Computed values

β-Ga2O3, complex of H in an interstitial position and a substitutional Ti impurity at the Ga site, charge +1, at a 6-fold site of Ga, C1 symmetry, local vibrational mode: the 2nd highest of 2, a bend or wag of H across its bond to O | r²SCAN | isotope shift of the harmonic wavenumber (¹⁸O in place of ¹⁶O at an O 0.98 Å from the defect's H): -1.9 cm-1
2H-MoS2 (space group P6_3/mmc), complex of H in an interstitial position and a substitutional Se impurity at the S site, 2H polytype, at the measured lattice, charge 0, C1 symmetry, local vibrational mode: the highest of 3, mainly a stretch of S-H | r²SCAN | isotope shift of the harmonic wavenumber (D in place of the defect's H): -590.3 cm-1 | harmonic H/D wavenumber ratio (D in place of the defect's H): 1.396 | isotope shift of the harmonic wavenumber (³⁴S in place of ³²S at an S 1.40 Å from the defect's H): -1.5 cm-1